* Si vacancy near the interface between SiO2 and relaxed Si0.75Ge0.25(001), 1.2 Å into the Si0.75Ge0.25 from interface 1, at a site bonded to 1 Ge + 1 O + 2 Si: TASK (remark: one site in one model; shallow levels aren't counted; includes a wider rearrangement of the stack; its rebonding leaves an atom further out short of a bond) thermodynamically stable charge state for E_F at the Si0.75Ge0.25 valence band maximum 0.00 e, stable charge state at the CBM of Si0.75Ge0.25 -1 e